Task: estimate the r²SCAN result for Nb3Pd (Cmmm).
Answer: elongation of the equilibrium shape 1, flatness of the equilibrium shape 1.14, share of the equilibrium shape on its main form of face 35 %, mean surface energy of the equilibrium shape 2.206 J/m², formation energy of a 5 nm particle 0.124 eV per atom and sphericity of the equilibrium shape 0.95